Computed values

GGA-PBEsol gives HfNi3Zn2 [P-3m1] a volume of 12.8 Å³ per atom.